Simulation summary

1. grain-boundary Bi in fcc Cu, S11 (332)[1-10] symmetric tilt boundary, replacing Cu at the most compressed boundary site, coverage of one solute atom per 1.20 nm²: r²SCAN (remark: this method missed its lab check) dopant or impurity segregation energy, bulk Cu substitutional site as zero (negative if trapped) -0.15 eV
2. amorphous mixed oxide of indium, gallium and zinc in the atomic proportions 3:2:1, O atom (neighbours Ga at 1.87 Å (which has 4 O), Ga at 1.93 Å (4 O), In at 2.13 Å (6 O); 1.46 Å from the defect) at an O vacancy (charge +2; the missing O was bonded to 1 In and 2 Ga; nearest metals Ga at 1.7 Å, In at 2.4 Å, Ga at 2.9 Å, Ga at 3.0 Å and In at 3.4 Å): LAK on r2SCAN geometries (remark: such values missed their lab check; a learned potential made the glass; includes a lasting rearrangement of the glass) ¹⁷O C_Q 6.18 MHz, asymmetry ηQ of the quadrupole coupling tensor 0.54
3. amorphous In-Ga-Zn oxide (In:Ga:Zn = 5:1:3), O atom (bonded to 3 In and 1 Zn; 2.93 Å from the defect) at interstitial H (charge -1; as H on metal; nearest metals Zn at 1.7 Å, In at 1.9 Å, In at 2.7 Å, In at 3.3 Å and Ga at 3.3 Å): HSE06 on r2SCAN geometries (remark: such values missed their lab check; a learned potential made the glass; usually not the lowest form at this charge) ¹⁷O C_Q 2.10 MHz
4. hydroxylated (0001) slab of hexagonal La2O3 (OH coverage: 10.0 nm⁻²), surface O atom (bonded to 4 La; 3.4 Å below the adsorbate-free surface's top heavy atom) beside reacted SiCl4 (split into Cl3Si (on O) and Cl (on La)), areal coverage of 0.83 per square nanometer: r2SCAN+rVV10 (remark: one of several forms of this termination; the surface is metastable, as it has a lower form; other products may be lower) smallest bond length d(O–La) 2.52 Å, longest O-La bond distance 2.77 Å
5. cassiterite (O2Sn), In_Sn-Nb_Sn, charge +1, spin 1/2, about Cs symmetry, nucleus: Nb with 6 O at 1.90 to 2.05 Å, part of the defect, 5.02 Å from the atom with the most spin: DD-PBE0 on HSE06 geometries (remark: transition-metal guests' couplings missed their lab check) isotropic part of the ⁹³Nb hyperfine tensor 0.05 MHz, dipolar ⁹³Nb hyperfine coupling T (A∥ = A_iso + 2T) 0.14 MHz
6. ordered Ga0.125Al0.875N (Cm, no. 8), point defect Cl_i, ordered alloy, at the chemical-potential limit that minimizes the defect formation energy, μ_Cl = -1.69 eV referenced to the element: r2SCAN with HSE06 band edges (remark: a lower state may be missing; not converged with the cell's size; not checked against measurements) ΔEf(q = 0) with the Fermi energy at the VBM 9.19 eV, ΔEf(q = -2) with the Fermi energy at the VBM 17.95 eV, ΔEf(q = -3) with the Fermi energy at the VBM 23.42 eV
7. SiH4(ads) → SiH3(ads) + H(ads) on TaSi2(10-12) (Si termination, Cl precoverage 9.2 nm⁻²), 1.53 nm² surface supercell: harmonic transition-state theory on r2SCAN+rVV10//rev-vdW-DF2 (remark: the same calculation in rev-vdW-DF2 missed its lab check on clean surfaces' barriers; the surface itself rearranges; an adsorbed state may be short-lived; the layer has a lower arrangement that the search missed; the layer rearranges into a higher form than its reference, and a lower one may exist; may include a further rebuilding of the surface; the layer is metastable) log10 of the rate constant of the forward reaction in s⁻¹ at 200 °C 0.5, log10 of the rate constant of the forward reaction in s⁻¹ at 300 °C 2.0, log10 of the rate constant of the forward reaction in s⁻¹ at 400 °C 3.1
8. pristine NiSi(010) in the Pnma setting with b as the smallest lattice parameter, N atom (bonded to 2 C and Hf) of intact adsorbed HfCp(NMe2)3, areal coverage of 0.44 per square nanometer: r2SCAN ΔSCF on r2SCAN+rVV10 geometries (remark: not checked against measurements; the thin slab distorts; the surface is metastable, as it has a lower form) core-level N 1s binding-energy shift (relative to N bonded to 2 C and Hf in gaseous HfCp(NMe2)3, a mean over 3 such atoms, after adding the adsorbate-free surface's work function) -0.03 eV, initial-state part of the N 1s shift (relative to N bonded to 2 C and Hf in gaseous HfCp(NMe2)3, a mean over 3 such atoms, after adding the adsorbate-free surface's work function) 1.91 eV, final-state (screening) part of the N 1s shift (relative to N bonded to 2 C and Hf in gaseous HfCp(NMe2)3, a mean over 3 such atoms, after adding the adsorbate-free surface's work function) -1.94 eV
9. gaseous Zn(NEt2)2, name: bis(diethylamido)zinc: binary-encounter-Bethe (BEB) theory on G0W0 levels//ωB97X-D3(BJ) (remark: not checked against measurements) total ionisation cross section σ_ion for 8 eV electrons 0.124 Å², total ionisation cross section σ_ion for 10 eV electrons 0.910 Å², total ionisation cross section σ_ion for 12 eV electrons 1.79 Å², total ionisation cross section σ_ion for 15 eV electrons 4.83 Å², total ionisation cross section σ_ion for 20 eV electrons 11.5 Å², total ionisation cross section σ_ion for 30 eV electrons 21.4 Å²
10. gas-phase reaction Ge(OAc)2 → Ge(OAc) + OAc: CCSD(T)//PBE0-D3(BJ) (remark: not checked against measurements; the program warned about an electronic state) bond dissociation enthalpy at 298 K 406.8 kJ/mol
11. Pca2₁ HfO2 with an uncompensated oxygen-vacancy concentration of 3.12% of the O sublattice, (001) film strained -2% biaxially, Hf32O62 model cell, polarization reversed uniformly by way of the tetragonal structure: LDA (remark: the same calculation in r2SCAN+rVV10 missed its lab check; real films switch at far lower fields) intrinsic coercive field for forward switching, from the steepest slope of the energy path 18.8 MV/cm, intrinsic Ec from the steepest slope of the path (backward) 18.8 MV/cm
12. AsB (F-43m, no. 216), brittle cleavage parallel to the (111) crystallographic plane, interlayer spacing 2.07 Å at the cut, B termination on one face and As on the other: r²SCAN energy per unit area to pull the two half-crystals rigidly apart by 0.15 Å 0.159 J m-2, energy per unit area to pull the two half-crystals rigidly apart by 0.3 Å 0.521 J m-2, energy per unit area to pull the two half-crystals rigidly apart by 0.45 Å 0.971 J m-2, energy per unit area to pull the two half-crystals rigidly apart by 0.54 Å 1.255 J m-2, energy per unit area to pull the two half-crystals rigidly apart by 0.6 Å 1.445 J m-2, energy per unit area to pull the two half-crystals rigidly apart by 0.8 Å 2.062 J m-2
13. a-GaZnO (Ga:Zn = 5:1), O atom (bonded to 2 Ga and 1 Zn; 3.39 Å from the defect) at an O vacancy holding one H (charge +1; as H on metal; the missing O was bonded to 3 Ga and 1 Zn; nearest metals Ga at 1.7 Å, Ga at 2.1 Å, Ga at 2.3 Å, Zn at 2.8 Å and Ga at 3.5 Å): LAK on r2SCAN geometries (remark: such values missed their lab check; a learned potential made the glass) ¹⁷O C_Q 5.25 MHz
14. Cu solute at the Σ9(114)[1-10] STGB in fcc Ir, Γ = 1/1.25 atoms/nm²: PBEsol (remark: only its sign in r2SCAN was checked against measurements; the parted cell's thin grains changed as it relaxed) Rice-Wang ΔW_sep per solute, most favorable free-surface site on either side of the fracture (< 0 embrittling) -0.47 eV
15. hcp Ru (11-21)[1-100] symmetrical tilt grain boundary containing Mo, substitutional at Ru site, 1.19 solute atoms/nm²: r²SCAN d_min(Mo-Ru) 2.55 Å, QTAIM (Bader) atomic charge of the Mo solute 0.85 e, additional expansion perpendicular to the boundary plane vs. the clean boundary 0.01 Å
16. Al7BN8 (Cm, no. 8), point defect Mn_B, alloy with an ordered atomic arrangement: HSE06 (remark: this method missed its lab check on levels) zero-phonon line for electron capture in charge state 0 3.19 eV, Franck-Condon shift dFC for capture of an electron by a center of charge 0 0.88 eV, mean phonon energy of the q → q − 1 electron-capture transition with q = 0 86 meV, lower-bound Huang-Rhys factor for capture of an electron by the defect with charge 0 10.2, classical barrier for electron capture by multiphonon emission at a center of charge 0 1.51 eV, emission peak energy for radiative electron capture in charge state 0 2.31 eV